Calculations on the neutral sulfur vacancy (next to 3 Cd and 1 Mg) in MgCd6ZnS8 in No. 111 (calculated in a cell of 32 atoms) with r²SCAN yield a mean outward relaxation of the nearest neighbours around the defect of -0.256 Å and a maximum atomic displacement in the host lattice of 0.709 Å. With PBEsol, we obtain for a silicon atom occupying an aluminum lattice site in Ni2CuAl in No. 166 (12.5% Si doping) a lattice constant a of 2.583 Å, a c-axis length of 47.67 Å, an average bond length at the dopant site (12 nearest neighbors) of 2.530 Å and a per-atom volume change ΔV/V0 of -0.626 %. With r²SCAN, we obtain for the (10-10) Y3NiGa3Si2 surface in No. 189 (slab thickness = 17.6 Å) an avg. NN distance rNN of 2.654 Å, a film thickness (nucleus to nucleus) of 16.42 Å and a smallest interatomic separation of 2.539 Å. Calculations on FeCo14Ge in No. 123 with MS0 (remark: doubtful: the cells may be in different spin or electronic states, so their differences needn't come from the stated change) yield a density of states within about 0.4 eV of the Fermi energy of 0.598 states/eV per atom, a spin polarisation of the electronic states near the Fermi level of -40.20 % and a largest atomic spin magnetic moment of 3.014 Bohr magnetons.